Calculated properties

- quartz (silicon(IV) oxide) (space group P3<sub>2</sub>21), complex formed by magnesium replacing silicon and a missing oxygen atom, overall spin moment 0 μB when the defect charge is 0, 1 μB when it is -1, metastable arrangement when it is -1: hybrid DFT (HSE06) (remark: one vibration describes it poorly; from an extrapolated curve; such barriers missed their lab check, and real ones can be far lower) classical electron-capture energy barrier from the crossing of the configuration-coordinate curves, initial charge 0 0.23 eV, Marcus-theory energy barrier to electron capture, initial charge 0 0.06 eV
- pristine α-Al<sub>2</sub>O<sub>3</sub>(0001), band of the umbrella of CH3 bonded to N (3 modes per cell) at the reacting site after the step SiMe2(NMe2)2 → SiMe2(NMe2)* + NMe2*, 1.4 nm² supercell: r2SCAN+rVV10 (remark: other bonds also changed, which the equation doesn't show; the product may have lower forms) assigned motion's contribution to the vibrational band 76 %
- B4 Al<sub>0.67</sub>Sc<sub>0.33</sub>N with 8.33% As occupancy of the anion site, zero pressure, one Al<sub>32</sub>Sc<sub>16</sub>N<sub>44</sub>As<sub>4</sub> SQS, single-domain state: DFT (LDA) (remark: not checked against measurements) elastic modulus C11 281 GPa, elastic modulus C12 145 GPa, elastic modulus C13 117 GPa, elastic modulus C33 236 GPa, elastic modulus C44 82 GPa
- gaseous AsEt3, name: triethylarsine: binary-encounter-Bethe (BEB) theory on G0W0 levels//ωB97X-D3(BJ) (remark: not checked against measurements) total ionisation cross section σ<sub>ion</sub> for 10 eV electrons 0.398 Å², total ionisation cross section σ<sub>ion</sub> for 12 eV electrons 1.34 Å², total ionisation cross section σ<sub>ion</sub> for 15 eV electrons 3.78 Å², total ionisation cross section σ<sub>ion</sub> for 20 eV electrons 9.13 Å², total ionisation cross section σ<sub>ion</sub> for 30 eV electrons 16.6 Å², total ionisation cross section σ<sub>ion</sub> for 50 eV electrons 22.2 Å²
- O-site Cl in amorphous In-Ga mixed oxide ([In]:[Ga] = 1:5), at an O site with original Ga–O bond lengths of 1.83, 1.95 and 1.95 Å: DFT (r2SCAN) (remark: a learned potential made the glass; not checked against measurements; one site in one model; includes a lasting rearrangement of the glass) Fermi level, counted upwards from the conduction band minimum, at which the ion takes two electrons and parts into a neutral O vacancy and a distant ion (charge +1) 1.24 eV
- solid Bi2(Et)4, molecular crystal, sp. gr. P21/c, Z(primitive) = 2: r2SCAN+rVV10//rev-vdW-DF2 (remark: the same calculation in rev-vdW-DF2 missed its lab check on differences between like compounds; melting and decomposition are ignored) vapour pressure at 0 °C expressed as log₁₀(p/Pa) -2.0, vapour pressure at 25 °C expressed as log₁₀(p/Pa) -0.3, vapour pressure at 50 °C expressed as log₁₀(p/Pa) 1.1, vapour pressure at 100 °C expressed as log₁₀(p/Pa) 3.3, T<sub>subl</sub> at p<sub>sat</sub> = 1 Torr 345 K
- amorphous In-Ga-Zn oxide (In:Ga:Zn = 3:2:1), In atom (neighbours O at 2.06, 2.16, 2.21, 2.29, 2.35, 2.40 and 2.48 Å; nearest metal Zn at 2.88 Å; 4.09 Å from the defect) at an O vacancy holding one H (charge 0; as H on metal; the missing O was bonded to 4 In; nearest metals In at 2.1 Å, In at 2.1 Å, In at 2.1 Å, In at 2.6 Å and In at 2.9 Å): HSE06 on r2SCAN geometries (remark: not checked against measurements; a learned potential made the glass; it may ionize in a larger cell; this method's Ga and In couplings were 30 to 70% too small in two measured radicals; the isotropic part lacks core polarization; this form is never the stable one in HSE06) isotropic hyperfine interaction with the indium-115 nucleus 119 MHz, weakest principal hyperfine coupling to the indium-115 nucleus 116 MHz, ¹¹⁵In A-tensor principal value (middle by absolute value) 116 MHz, strongest principal hyperfine coupling to the indium-115 nucleus 125 MHz
- beta-gallium sesquioxide, complex formed by calcium replacing gallium and chlorine replacing oxygen, charge +1, spin 1/2, on the O site with 3 Ga at a mean 1.91 Å and the Ga site with 6 O at a mean 2.00 Å, about C1 symmetry, nucleus: O with 3 Ga at 1.83 to 1.95 Å, 2.97 Å from the atom with the most spin: PBEsol on HSE06 geometries isotropic part of the ¹⁷O hyperfine tensor -5.04 MHz, ¹⁷O dipolar hyperfine coupling T (A∥ = a<sub>iso</sub> + 2T) -10.6 MHz, ¹⁷O C<sub>Q</sub> 3.87 MHz, N↑ − N↓ in the atom's Voronoi cell 0.067 electrons
- gaseous Fe(CO)4(NMe3)⁺, doublet, cation of: tetracarbonyl(trimethylamine)iron: ωB97X-D3(BJ) shortest centre–ligand Fe–C bond distance 1.851 Å, center-to-ligand d<sub>max</sub>(Fe–C) 1.923 Å, internuclear separation R(Fe–N) 2.083 Å, smallest C–Fe–C bond angle 87 deg, largest carbon–iron–carbon bond angle 165 deg, C-Fe-N bond angle (min.) 92 deg
- amorphous In-Zn oxide (In:Zn = 5:1), In atom (bonded to 6 O and 1 H; to 6 O without the defect; 1.98 Å from the defect) at interstitial H (charge -1; as H on metal; nearest metals In at 1.9 Å, In at 2.0 Å, In at 2.9 Å, Zn at 3.1 Å and Zn at 3.4 Å): LAK on r2SCAN geometries (remark: such values missed their lab check, which had only other elements; a learned potential made the glass; usually not the lowest form at this charge) ¹¹⁵In NQCC (C_Q) -163 MHz
- interstitial H near the interface of Al2O3 on In-terminated InAs(001), 2.0 Å into the InAs from interface 2, the lower cation-terminated (001) face of InAs against Al2O3, bonded to 1 As at charge +1, bonded to 1 In at charge -1: HISS (remark: one site in one model; a metastable level in HSE06; the same calculation in HSE06 missed its lab check) thermodynamic charge-state transition energy (0/-1) from the valence band top of InAs 0.51 eV
- product complex of the gas-phase protolysis Co(EtCp)2 + CH3OH → Co(CH3O)(EtCp) + EtCpH, doublet; EtCpH: 1-ethylcyclopentadiene: ωB97X-D3(BJ) d(H–C) for the bond formed by the reaction 1.10 Å, Mayer bond index of the H-C bond that the reaction creates 0.91
- baddeleyite (zirconium(IV) oxide), selenium replacing oxygen, at the O site with 3 Zr neighbors (average distance 2.09 Å), spin moment 0 μB in the +2 charge state and 1 μB in the +1 charge state, with the +2 charge state in a metastable structure: HISS (remark: it has rearranged away from the named sites; one charge is never the lowest (negative U); from an extrapolated curve; such barriers missed their lab check, and real ones can be far lower) classical electron-capture energy barrier from the crossing of the configuration-coordinate curves, initial charge +2 0.15 eV
- the reaction N2H4* → NH2NH* + H* on Ir(211) precovered with 1.6 (EtCp) per nm², 1.82 nm² cell: r2SCAN+rVV10//rev-vdW-DF2 (remark: the same calculation in rev-vdW-DF2 missed its lab check on clean surfaces' barriers; any barrier to entering the layer is left out) energy of the activated complex relative to the reactant in the gas phase -1.28 eV
- ordered Mg<sub>0.5</sub>Zn<sub>0.5</sub>Se (space group P-4m2), carbon replacing zinc, atomically ordered alloy: r2SCAN+rVV10 with HSE06 band edges (remark: a charge may not be stable) minimum stable charge state -2 e
- Ti2AlC (space group P63/mmc), Zn on Ti's site: PBEsol on r2SCAN geometries (remark: not checked against measurements) solution energy of Zn relative to bulk Zn and bulk Ti 3.17 eV
- one Ta atom on free-standing pristine monolayer 1H-MoS2, at 4% biaxial tension: HSE06+rVV10 on r2SCAN+rVV10 geometries (remark: not checked against measurements; the highest hop lies on one face, not in the crossing; assumes that the spin changes freely) activation energy for penetration of the sheet from its lowest-energy site 2.92 eV
- rhombohedral LaAlO3 (space group R-3c), Sr on La's site, net spin 2 μB at charge +1 and 1 μB at charge 0: hybrid DFT (HSE06) (remark: such energies were too low in their lab check) vertical emission energy for recombination of a conduction band electron with the defect in charge state +1 4.42 eV, vertical hole photoionization energy of the defect in charge state +1 1.05 eV
- 2H-MoS2 (space group P63/mmc), N on S's site next to N on S's site, 2H polytype, at the measured lattice, charge 0, D3h symmetry, local vibrational mode: the 3rd highest of 4, 2-fold degenerate: RPBE (remark: the structure may be metastable in r2SCAN) harm. freq. 643 1/cm
- amorphous GaZnO_x (Ga/Zn = 1/2), O atom (bonded to 4 Zn; 2.55 Å from the defect) at an O vacancy holding two H (charge 0; as two H on metals; the missing O was bonded to 4 Zn; nearest metals Zn at 1.6 Å, Zn at 1.8 Å, Zn at 2.3 Å, Zn at 2.6 Å and Zn at 3.4 Å): DFT (r2SCAN) (remark: not checked against measurements; a learned potential made the glass; with the core hole its sign may differ) initial-state O 1s core-level binding energy shift relative to the O average in the defect-free film 0.32 eV, initial-state O 1s core-level binding energy shift relative to the same atom in the defect-free structure 0.07 eV
- single zirconium atom in place of N in the top plane of the TiN (100) surface, Zr shifts off the site during geometry optimization: BEEF-vdW on rescaled rev-vdW-DF2 geometries (remark: the same calculation in rev-vdW-DF2 missed its lab check on pure metals; metastable, as the impurity lies lower away from the site) replacement energy of N by Zr, with solid Zr as the Zr source and gaseous NH<sub>3</sub> minus 3/2 H<sub>2</sub> as the N reservoir 4.68 eV, energy of segregation from the corresponding site 4.3 Å deep to this site (negative if favorable) -5.94 eV
- hydroxylated (-111) surface of monoclinic HfO<sub>2</sub> with 2.3 terminal and 2.3 bridging OH groups per nm², surface Hf atom (bonded to 6 O, and to O of the adsorbate; 1.6 Å below the adsorbate-free surface's top heavy atom) beside intact adsorbed RuCpEt(CO)2, adsorbed at an areal density of 0.76/nm²: PBEsol ΔSCF on r2SCAN+rVV10 geometries (remark: its lab check passed, but had no case like this; its calibration, in a metal, may not carry over; less sure for a transition metal in a compound) binding energy E<sub>b</sub> of the hafnium 4f7/2 level with respect to the vacuum level of the surface without adsorbates (calibrated to one measured line) 21.25 eV
- reaction Rh(C2H4)2(acac)* → Rh(CH3C(O)CHC(CH2)O)(C2H4)2* + H* on Rh(111) precovered with 1.3 acac per nm², 1.57 nm² cell, acac: acetylacetonate: harmonic transition-state theory on RPBE//rev-vdW-DF2 (remark: any barrier to entering the layer is left out; may be too fast, as any rise to the separated fragments isn't counted) log10 of the reactive sticking coefficient at 300 °C, neglecting site blocking by the layer -21.3
- added Rh atom in a-LaAlO<sub>3</sub>, charge state q = -1, electron chemical potential at midgap, average over the cells' most stable sites: PBEsol on r2SCAN geometries (remark: not checked against measurements; a learned potential made the glass) solution energy referenced to bulk Rh 2.90 eV, solution energy relative to an isolated Rh atom -3.77 eV